Relaxed structures from a DFT study of the aqueous cleavage of the Si-O bond of Si(OH)2F-OSi(OH)3 (a cluster model of SiO2) by H3PO4; no further explicit waters

They can include metastable forms and fragments. Learned potentials proposed many of the starting structures.

The reactants' complex (1 F, 8 H, 10 O, 1 P and 2 Si atoms, singlet), relaxed in B3LYP-D4 in a continuum of water:
22
pbc="F F F"
O 1.987 0.615 0.662
Si 1.679 -0.994 0.841
O 1.682 -1.636 -0.649
O 2.848 -1.632 1.765
O 0.223 -1.192 1.563
Si -1.372 -0.969 1.415
O -2.017 -1.619 0.087
O -1.735 0.629 1.429
F -2.06 -1.686 2.664
O 0.939 1.877 -1.44
P -0.441 1.233 -1.8
O -0.642 1.803 -3.25
O -1.58 1.915 -0.954
O -0.453 -0.251 -1.665
H 2.008 1.192 1.442
H 0.982 -1.273 -1.241
H 2.748 -2.517 2.148
H -1.626 -1.261 -0.745
H -1.352 1.211 2.106
H 1.393 1.462 -0.648
H -1.491 1.585 -3.674
H -1.722 1.508 -0.056

The products' complex (1 F, 8 H, 10 O, 1 P and 2 Si atoms, singlet), relaxed in B3LYP-D4 in a continuum of water:
22
pbc="F F F"
O -2.236 -0.814 0.089
Si -1.233 -2.106 -0.08
O -2.172 -3.4 -0.367
O -0.245 -1.694 -1.337
O -0.276 -2.379 1.196
Si -0.298 2.461 0.19
O -1.54 1.714 -0.489
O -0.223 3.933 -0.461
F -0.479 2.55 1.781
O 3.417 0.896 0.655
P 1.957 0.4 0.374
O 1.39 -0.288 1.554
O 2.061 -0.467 -0.924
O 1.136 1.682 -0.032
H -2.98 -0.853 0.711
H -1.79 -4.291 -0.365
H -0.636 -1.436 -2.188
H -1.808 0.787 -0.26
H 0.501 4.542 -0.25
H 3.864 1.383 -0.061
H 0.374 -1.667 1.429
H 1.215 -0.954 -1.164

An intermediate (1 F, 8 H, 10 O, 1 P and 2 Si atoms, singlet), relaxed in B3LYP-D4 in a continuum of water:
22
pbc="F F F"
O 3.458 -0.231 -1.169
Si 2.015 -0.53 -0.471
O 2.067 -1.6 0.757
O 1.1 -1.205 -1.672
O 1.381 0.832 0.111
Si 0.117 1.535 0.895
O -1.116 2.147 -0.055
O -0.048 1.323 2.52
F 0.868 3.012 1.076
O -1.361 -1.872 -1.13
P -1.926 -0.807 -0.151
O -2.989 -1.657 0.624
O -2.681 0.319 -0.928
O -0.86 -0.199 0.719
H 4.115 0.309 -0.703
H 2.464 -2.472 0.61
H -0.411 -1.685 -1.422
H -1.054 3.089 -0.275
H -0.497 0.507 2.782
H -3.602 -1.159 1.195
H 1.18 -0.857 -2.575
H -2.221 1.201 -0.74

An intermediate (1 F, 8 H, 10 O, 1 P and 2 Si atoms, singlet), relaxed in B3LYP-D4 in a continuum of water:
22
pbc="F F F"
O 2.279 1.689 1.846
Si 1.982 0.409 0.887
O 1.566 -0.95 1.653
O 3.337 0.241 0.012
O 0.67 0.815 -0.102
Si -0.15 -0.248 -1.644
O -0.363 1.258 -2.26
O 1.298 -1.022 -1.585
F -0.791 -1.099 -2.911
O -2.302 0.942 0.851
P -1.919 -0.591 0.851
O -1.077 -1.031 1.984
O -3.253 -1.431 0.854
O -1.307 -0.779 -0.561
H 1.732 1.838 2.632
H -3.896 -1.213 0.154
H 3.234 -0.321 -0.775
H -0.822 1.295 -3.114
H 1.393 -1.784 -2.177
H -2.63 1.293 1.698
H 0.6 -1.068 1.857
H 0.422 1.755 -0.15
